Calculated properties

When a free-standing (011) slab of polar orthorhombic (Pca21) HfO2 with 8 cation layers (polar direction c, surface excess of 1 O per 37 Å² on each side, as peroxo species) is calculated with r2SCAN+rVV10 (remark: not checked against measurements; includes the effect of the field from its faces' net charge; it may have no barrier to the lower form; only metastable), the slab energy in excess of the bulk crystal and free O2 at 0 K, divided by the total area of both surfaces is 2.153 J m⁻², the energy above the monoclinic bulk (space group P21/c), with O2 referenced to the free molecule at 0 K is 668.6 meV per cation and the E − E_min (E_min: lowest energy found for this film) is 100 meV per cation.

When a free-standing (001) film of 6 cation layers cut from monoclinic (P21/c) ZrO2 (in-plane lattice relaxed, with areas as cut, bare) is calculated with HSE06 on r2SCAN+rVV10 geometries (remark: not checked against measurements; the film left that phase as it relaxed, and what it became depends on the search), the surface excess energy per unit area relative to the parent crystal, averaged over both sides is 0.979 J m⁻², the energy difference E − E_m (m: bulk monoclinic P21/c phase) is 273.3 meV per cation and the abs. face-to-face vacuum-level offset is 0.00 eV.